Computed values

## Fe2CoNi (P4/mmm), +1% uniaxial strain along [001]
DFT (LDA) results
DOS near EF (about ±0.2 eV): 1.181 states/eV per atom
avg. Fermi velocity vF: 2.315 10⁵ m/s
spin polarization near the Fermi level: -74.62 %
highest spin moment of any atom: 2.589 μB
total energy per atom referenced to zero strain: 0.423 meV/atom
uniaxial normal stress (compression negative): 1.067 GPa

## melilite-type La₂Si₃N₄O₃
DFT (r2SCAN) results
remark: without LO-TO splitting
top zone-centre optical mode: 1024 cm⁻¹

## ordered In₀.₄Ga₀.₄Al₀.₂N (Imm2), -1% biaxial strain in the (001) plane
MACE-MPA-0 (machine-learned potential) results
total energy per atom referenced to zero strain: 1.536 meV/atom
average in-plane stress (tensile positive): -1.925 GPa

## silver chromium disulfide (R3m), -2% biaxial strain in the (0001) plane
DFT-PBEsol results
net spin moment: 0.75 μ_B/atom